Simulation summary

crystal  system  functional  remark  log10 of the rate constant of the reaction from the adsorbed state in s⁻¹ (400 °C)
amorphous SiO2 surface with an OH density of 4.1 nm⁻²  reaction WF6 → WF5* + F* at a full inhibitor layer of acetic acid (bound by AcOH + OH* → C2H3O2* + H2O; 3.4 per nm²), surface cell area 1.45 nm², p = 10 Pa  transition-state theory on HSE06-D3(BJ)//r²SCAN+rVV10  not checked against measurements; one patch of a glass that a learned potential made; the slab has a lower form; with estimated vibrations  2.0